Simulation summary

Within r²SCAN+rVV10, monoclinic P21/c Hf0.5Zr0.5O2 with 6.25% cation-site Sr doping and 3.12% of O sites vacant for charge compensation (clamped to the polar phase's (111) plane at +2% biaxial strain, in its own lowest orientation, one quasi-random Hf15Zr15Sr2O62 cell) is found to have an effective coordination number (ECN) of O of 3.3 and an average first-shell bond length of O of 2.128 angstrom.

The etch step (*N)2(*NH)SiF + H2S(g) → (*N)2SiF(SH)···*NH2 (H2S adding across the Si-N back bond (to *NH)) on β-Si3N4(0001) surface with 6.0 NH2 groups and 6.0 NH groups per nm² (1.50 nm² cell) was studied in HSE06-D3(BJ)//r²SCAN+rVV10 with a CCSD(T) cluster correction (remark: not checked against measurements), where its initial-state adsorption energy Ead (negative for binding) equals -0.30 eV and its reaction energy ΔEr (product relative to isolated reactants) equals 1.12 eV.

An O atom (bonded to 1 In, 1 Ga and 1 Zn; 2.89 Å from the defect) at an O vacancy (charge 0; the missing O was bonded to 1 In, 1 Ga and 1 Zn; nearest metals Ga at 1.6 Å, In at 2.4 Å, Zn at 2.5 Å, Zn at 2.8 Å and In at 3.0 Å) in amorphous phase of InGaZnO4 (270 K/ps quench) was studied in HSE06 on r²SCAN geometries (remark: such values missed their lab check; a learned potential made the glass; it may ionize in a larger cell), where its C_Q(¹⁷O) equals 5.88 MHz.

Within DFT (LDA), wurtzite GaN with Sc on 12.5% of the cation sites (stress-free, one quasi-random Ga42Sc6N48 cell, lowest unconstrained path found for polarization reversal in 48 formula units) (remark: not checked against measurements) is found to have a ferroelectric switching energy barrier of 106.6 meV per formula unit.

interstitially incorporated Ca in amorphous Si4O5N2 (Fermi level at mid-gap) was studied in DD-PBE0 on r²SCAN geometries (remark: not checked against measurements; a learned potential made the glass; no lower charge was tried), where its preferred charge state equals 2 e.

Within PW6B95-D3(BJ)//ωB97X-D3(BJ), the gas-phase protolysis Ir(EtCp)(cod) + CH3OH → Ir(CH3O)(cod) + EtCpH (EtCpH: 1-ethylcyclopentadiene, cod: 1,5-cyclooctadiene) (remark: the same calculation in ωB97M-V missed its lab check on transition metals' reaction enthalpies) is found to have an enthalpy change from reactants to products at 298 K of 190.4 kJ/mol.

The etch step (*Ge)2(*GeH)Si(OH) + HF(g) → (*Ge)2(*GeH)SiF + H2O(g) (HF replacing OH) on (100)-oriented Si0.5Ge0.5 with every surface dimer passivated as Si–OH and Ge–H, on alternate sides of the dimer row (at the Si that starts bonded to O at 1.66, Ge at 2.39, Ge at 2.39 and Ge at 2.46 Å, whose 1.66 Å bond breaks, 1.22 nm² cell) was studied in r²SCAN+rVV10 (remark: its k-points omit Γ, so the gap may be too wide; one random arrangement of the alloy), where its vacuum-aligned lowest unoccupied level of the product slab, free of gaseous products equals -3.47 eV.

Within ωB97M-V//ωB97X-D3(BJ), the gas-phase ion-pair formation e⁻ + HfCp(OH)3 → Hf(OH)3⁺ + Cp⁻ + e⁻ (remark: not checked against measurements) is found to have a thermochemical threshold at 0 K of 8.78 eV.

Within PBEsol on r²SCAN geometries, I solute atom at an Te lattice site, coherent TB on (111), in zinc telluride (#216) (a rotation twin, charge +1) (remark: not checked against measurements) is found to have a dopant segregation energy at the site closest to the fault plane, taken from the side of the polar fault with the lower dopant energy, negative values meaning segregation is favored of -0.012 eV.

CFO/Rh(211) was studied in r²SCAN+rVV10//rev-vdW-DF2 (remark: the same calculation in rev-vdW-DF2 missed its lab check; the slab's lower magnetic state isn't used), where its formation energy w.r.t. H2O(g) + CH4(g) + HF(g) + H2(g) equals 1.38 eV.

the gas-phase dissociative ionization e⁻ + AlMe(OH) → AlMe + OH⁺ + 2 e⁻ was studied in PBE0-D3(BJ)//ωB97X-D3(BJ) (remark: not checked against measurements), where its thermochemical threshold at 0 K equals 16.93 eV.

Within rev-vdW-DF2, one Ru dopant at a first-layer Pd lattice site of the Pd(111) slab (remark: magnetic, but relaxed without spin) is found to have a height of Ru relative to the top atomic plane of the clean surface of -0.20 angstrom, an off-center displacement of Ru of 0.20 angstrom, a Ru–Pd nearest-neighbour distance of 2.61 angstrom, a Bader charge on Ru of 0.29 e and a largest atomic displacement in the host lattice of 0.05 angstrom.

Within ωB97M-V//ωB97X-D3(BJ), the gas-phase dissociation GeMe(OH)2⁺ → Ge(OH)2 + CH3⁺ (remark: not checked against measurements) is found to have a reaction energy for dissociation at 0 K of 3.76 eV.

Pca2₁ Hf0.5Zr0.5O2 with 12.5% Te on the cation sites (stress-free, one quasi-random Hf14Zr14Te4O64 cell, uniform polarization reversal through the tetragonal structure) was studied in DFT (LDA) (remark: the same calculation in r2SCAN+rVV10 missed its lab check; the tetragonal structure is distorted; real films switch at far lower fields), where its Ec (intrinsic, max. path slope, forward) equals 25.4 MV/cm and its intrinsic coercive field for backward switching, from the steepest slope of the energy path equals 32.1 MV/cm.

cyclic surface species [CH2CH2CH2CHCH] on the Si termination of NiSi2(111) was studied in rev-vdW-DF2 (remark: this method missed its lab check), where its energy of adsorption (negative = exothermic) equals -1.23 eV and its formation energy relative to CH4(g) and H2(g) equals 3.58 eV.

In/Ta co-doped tetragonal HfO2 (P42/nmc) with 12.5% In and 12.5% Ta on the cation sites (stress-free, one quasi-random Hf24In4Ta4O64 cell) was studied in r²SCAN+rVV10 (remark: the tetragonal cell is distorted, and is tetragonal only on average), where its effective coordination number (ECN) of In equals 5.8, its average first-shell bond length of In equals 2.165 angstrom, its effective coordination number (ECN) of Hf equals 6.5, its average first-shell bond length of Hf equals 2.127 angstrom, its effective coordination number (ECN) of Ta equals 5.5 and its average first-shell bond length of Ta equals 1.989 angstrom.